{"compound": "amorphous In-Ga mixed oxide with a molar In-to-Ga ratio of 1:5", "system": "O atom (of a hydroxyl; neighbours Ga at 1.97 Å (which has 5 O), Ga at 2.09 Å (5 O), Ga at 2.25 Å (5 O); H at 0.964 Å; 0.96 Å from the defect) at interstitial H (charge -1; as a hydroxyl; nearest metals Ga at 2.6 Å, Ga at 2.6 Å, Ga at 2.8 Å, Ga at 2.8 Å and In at 3.0 Å)", "method": "HSE06 ΔSCF on r2SCAN geometries", "remark": "a learned potential made the glass; the structure isn't a minimum in HSE06; metals trap two of the electrons, and in HSE06 such forms are almost never as stable as charge +1; includes a lasting rearrangement of the glass; without the cell's charged background, about 0.2 eV higher per unit of positive charge", "EB(O 1s) − ⟨EB(O 1s, defect-free film)⟩ [eV]": 1.52}
{"compound": "INT1 for the aqueous F⁻ cleavage of Si-Si in Si(SiH₃)F₂-SiH₃ (cluster model of silicon)", "system": "1 further explicit water, etchant at 1 mol/L, associative path; at this point: adduct", "method": "ωB97M-V/SMD//B3LYP-D4", "Si(central)–Si(leaving) Wiberg index": 0.91, "IAO partial charge of the central Si [e]": 1.24, "intrinsic atomic orbital (IAO) charge of the departing silicon [e]": 0.30}
{"compound": "amorphous Na2Si2O5", "system": "reaction Na-O + NH3 → Na-NH2 + H-O of one molecule with one Na-O bond, at one 2.24 Å bond picked as typical, with the attacked Na bonded to 5 O, and the leaving O to 1 Si and 3 Na at angles of 86°, 116° and 120° to the bond", "method": "PBE0-D3(BJ) on r2SCAN+rVV10 geometries", "remark": "a learned potential made the glass; the attacked bond doesn't fully break; a higher saddle may lie on the way", "computed zone-center band gap of the transition-state supercell [eV]": 4.86}
{"compound": "Si–Ge bond cleavage in SiH₂(GeH₃)-GeH₃ (a cluster model of SiGe) by F⁻ in aqueous solution", "system": "associative pathway, 2 additional explicit waters, etchant concentration 1 mol/L", "method": "PBE0-D3(BJ)/SMD//B3LYP-D4", "remark": "this method missed its lab check; no saddle was found, so a constrained structure stands in for it; a structure keeps a stray imaginary mode", "free energy of the Si–O bond-forming transition state TS3 relative to the isolated reactants at 25 °C [kJ mol⁻¹]": 68.4}
{"compound": "t-Hf₀.₅Zr₀.₅O₂:Sr (P42/nmc) with 3.12% Sr on the cation sublattice and 1.56% charge-compensating V_O on the O sublattice", "system": "εxx = εyy = -2% referred to the polar phase's (111) plane, this phase's own lowest-energy orientation, one SQS realization, Zr₁₆Hf₁₅SrO₆₃", "method": "HSE06 on r2SCAN+rVV10 geometries", "remark": "the same calculation in r2SCAN+rVV10 missed its lab check; the tetragonal cell is distorted, and is tetragonal only on average", "ΔE relative to the polar Pca2_1 film [meV per formula unit]": 10.0}
{"compound": "ditungsten carbide", "space_group": "P3̄1m", "system": "solute In atoms, element-rich limits at μi = μi(pure element) or where a vacancy formation energy reaches zero, other compounds neglected", "method": "PBEsol on r2SCAN geometries", "remark": "not checked against measurements", "equilibrium Ea for interstitial diffusion from the ground-state site, W-rich [eV]": 5.97, "equilibrium Ea for interstitial diffusion from the ground-state site, C-rich [eV]": 6.08}
{"compound": "amorphous In-Zn oxide (In:Zn = 2:1)", "system": "O atom (bonded to 4 In at 2.11 to 2.28 Å) (the higher in coupling of 2 such), defect-free, quenched sample 4", "method": "DFT-r2SCAN", "remark": "such values missed their lab check; a learned potential made the glass", "¹⁷O quadrupole coupling constant (C_Q) [MHz]": 1.95, "asymmetry ηQ of the quadrupole coupling tensor": 0.76}
{"compound": "hydroxylated monoclinic ZrO₂(001) surface bearing 7.5 bridging OH per nm²", "system": "reaction O-H* + O-Zr(C5H5)(NMe2)2* → (O)2Zr(C5H5)(NMe2)* + HNMe2 (later ligand exchange; following O-H* + ZrCp(NMe2)3 → O-Zr(C5H5)(NMe2)2* + HNMe2; the grafted Zr is bonded to two O and one OH of the surface), A_cell = 1.07 nm²", "method": "HSE06-D3(BJ)//r2SCAN+rVV10", "remark": "not checked against measurements", "E(separated products) − E(initial state) [eV]": 0.11, "reaction energy, separated-product limit, at the best site found [eV]": 0.01, "ΔE to the adsorbed products (before desorption) [eV]": -1.23, "energy of desorption of the volatile reaction product [eV]": 1.34}
{"compound": "a-InGaZnO (In:Ga:Zn = 3:2:1)", "system": "In atom (with a share of the trapped electrons; neighbours O at 2.11, 2.18 and 2.21 Å; nearest metal In at 2.88 Å; 1.95 Å from the defect) at an O vacancy holding one H (charge -1; as H on metal; the missing O was bonded to 3 In; nearest metals In at 1.9 Å, In at 2.0 Å, In at 2.4 Å, In at 3.0 Å and Ga at 3.5 Å)", "method": "HSE06 on r2SCAN geometries", "remark": "such values missed their lab check, which had only other elements; a learned potential made the glass; metals trap two of the electrons, and in HSE06 such forms are almost never as stable as charge +1", "nuclear quadrupole interaction constant C_Q(¹¹⁵In) [MHz]": 338, "asymmetry ηQ of the quadrupole coupling tensor": 0.40}
{"compound": "tetragonal (P42/nmc) ZrO₂ doped with 6.25 at.% Sn (cation basis)", "system": "εxx = εyy = 0% referred to the polar phase's (111) plane, this phase's own lowest-energy orientation, one SQS realization, Zr₃₀Sn₂O₆₄", "method": "DFT-r2SCAN", "remark": "the same calculation in r2SCAN+rVV10 missed its lab check", "εr^S (static, mean)": 62.3, "static ε^S33 in the film frame, fourfold axis at ~55° to the film normal": 66.5, "minimum principal static dielectric constant (clamped, constant strain)": 18.0, "intermediate principal component of the static permittivity tensor (clamped)": 77.3, "largest principal low-frequency dielectric constant, clamped (fixed strain)": 91.5}
{"compound": "Al₂O₃/4H-SiC(0001)", "system": "O atom (bonded to 1 C at 1.49 Å and 2 Al at 1.75 to 2.17 Å; 2.1 Å from the defect's centre; 0.6 Å into the amorphous Al2O3 from the interface at the C face (000-1) of 4H-SiC) at an O vacancy (charge +2; 1.8 Å into the amorphous Al2O3 from the interface at the C face (000-1) of 4H-SiC) in a stack", "method": "PBEsol ΔSCF on HSE06 geometries", "remark": "atoms' shifts narrowly missed their lab check; one small model of the interface; includes a wider rearrangement of the stack; atoms move off their sites", "O 1s core-level shift with respect to the mean binding energy in the interior of a-Al₂O₃ without the defect [eV]": 0.89, "initial-state contribution to the O 1s core-level shift relative to the mean line position inside defect-free amorphous Al₂O₃ [eV]": 1.77, "final-state contribution to the O 1s core-level shift relative to the mean line inside defect-free amorphous Al₂O₃ [eV]": -0.88}
{"compound": "Ge–Ge bond scission by OH⁻ in water for the germanium model cluster GeH₂(GeH₃)–GeH₃", "system": "cluster-continuum, 1 added explicit waters, etchant at 1 M, direct pathway without adduct intermediate", "method": "ωB97M-V/C-PCM//B3LYP-D4", "remark": "this method missed its lab check; with so few waters the barrier may be far off; ωB97M-V's barriers for Ge and SiGe are far above those from measured etch rates", "largest free energy barrier at 25 °C measured from the reactants or any preceding minimum [kJ mol⁻¹]": 73.2, "log10 k (Eyring, per bond, k in s⁻¹, 25 °C, 1 M etchant)": 0.0}
{"compound": "gas-phase protolysis Mo(CH2CHCH2)Cp(CO)2 + CH3CH(CH3)OH → Mo(CH3CH(CH3)O)Cp(CO)2 + CH3CHCH2", "method": "transition-state theory with Eckart tunneling on r2SCAN-D4//ωB97X-D3(BJ)", "remark": "the same calculation in ωB97M-V missed its lab check on rates", "decadic logarithm of the reaction rate constant in cm³ per molecule per second at 100 °C in the high-pressure limit": -24.4, "decadic logarithm of the reaction rate constant in cm³ per molecule per second at 200 °C in the high-pressure limit": -22.6, "decadic logarithm of the reaction rate constant in cm³ per molecule per second at 300 °C in the high-pressure limit": -21.4, "decadic logarithm of the reaction rate constant in cm³ per molecule per second at 400 °C in the high-pressure limit": -20.5}
{"compound": "(OH + H)/Ge(100)-(2×1) (one pair per dimer, all OH on one side of the row)", "system": "C atom (in C2H6In; bonded to 3 H and In; one of 2 alike) of the adsorbed product of the step O-H* + InMe3 → O-InMe2* + CH4, θ = 0.78 nm⁻²", "method": "r2SCAN+rVV10", "remark": "the product may have lower forms", "d(C–H) [angstrom]": 1.09, "d(C–In) [angstrom]": 2.14, "vertical offset Δz from the highest non-H atom of the pre-adsorption surface [angstrom]": 1.7}
{"compound": "C in place of O near the interface of amorphous SiO₂ atop amorphous InGaZnO₄ in model 2", "system": "3.4 Å deep in a-InGaZnO₄, measured from interface 2", "method": "TASK", "remark": "one site in one model; a metastable level in HSE06; the glass itself may hold the carrier; the same calculation in HSE06 missed its lab check", "(-1/-2) charge transition level above the a-InGaZnO₄ VBM [eV]": 1.72}
{"compound": "Al₇BN₈", "space_group": "Cm", "system": "sodium at the aluminum position, chemically ordered alloy, 4b site, 4 N neighbors, mean bond length 1.90 Å", "method": "r2SCAN with HSE06 band edges + a polaron self-interaction correction", "remark": "a lower state may be missing", "zero-phonon transition energy for electron capture by the q = -1 defect [eV]": 2.78, "dFC (electron capture, initial charge state -1) [eV]": 0.71, "⟨ħω⟩ (e⁻ capture, initial q = -1) [meV]": 83, "lower bound on the HR factor for electron capture at charge -1": 8.5, "classical barrier height Eb for radiationless electron capture at defect charge -1 [eV]": 1.51, "emission linewidth at 300 K for electron capture by the -1 charge state [eV]": 0.60}